{"formula": "Cd(HF)(AsF₆)₂", "sg": "#14", "xc": "PBE0", "total magnetic moment per atom [μ_B/atom]": 0.00}
{"formula": "NbNi₆Al", "sg": "#225", "xc": "r2SCAN meta-GGA", "total magnetic moment per atom [μ_B/atom]": 0.00}
{"formula": "Er2Ru2Tl", "sg": "Cmmm", "xc": "r2SCAN meta-GGA", "remark": "4f moments left out; the magnetic order is undecided", "total magnetic moment per atom [μ_B/atom]": 0.17}
{"formula": "Bi2Ge3O9", "sg": "P63/m", "xc": "r2SCAN meta-GGA", "total magnetic moment per atom [μ_B/atom]": 0.00}
{"formula": "Ba₂PdO₂Cl₂", "sg": "#139", "xc": "r2SCAN+rVV10", "total magnetic moment per atom [μ_B/atom]": 0.00}
{"formula": "Gd₂PtAl₆Ge₄", "sg": "#166", "xc": "r2SCAN meta-GGA", "total magnetic moment per atom [μ_B/atom]": 1.10}
{"formula": "ScCuGa₃", "sg": "#107", "xc": "r2SCAN meta-GGA", "total magnetic moment per atom [μ_B/atom]": 0.00}
{"formula": "KHg2-type SrAl₂", "xc": "DFT (PBE)", "total magnetic moment per atom [μ_B/atom]": 0.00}
{"formula": "LaCoGe₃", "sg": "#107", "xc": "r2SCAN meta-GGA", "total magnetic moment per atom [μ_B/atom]": 0.00}
{"formula": "Hf₂SiO₆", "sg": "#88", "xc": "r2SCAN meta-GGA", "total magnetic moment per atom [μ_B/atom]": 0.00}
{"formula": "SrN₂", "sg": "#139", "xc": "BEEF-vdW", "total magnetic moment per atom [μ_B/atom]": 0.00}
{"formula": "ScAlGe", "sg": "#63", "xc": "r2SCAN meta-GGA", "total magnetic moment per atom [μ_B/atom]": 0.00}
{"formula": "LaMg₃P₃", "sg": "#194", "xc": "DFT (PBEsol)", "total magnetic moment per atom [μ_B/atom]": 0.00}
{"formula": "triclinic BiTaO₄", "xc": "r2SCAN meta-GGA", "total magnetic moment per atom [μ_B/atom]": 0.00}
{"formula": "Th₃Ga₂", "sg": "#127", "xc": "DFT (PBE)", "total magnetic moment per atom [μ_B/atom]": 0.00}
{"formula": "Ag2SiSe3", "sg": "P-1", "xc": "r2SCAN+rVV10", "total magnetic moment per atom [μ_B/atom]": 0.00}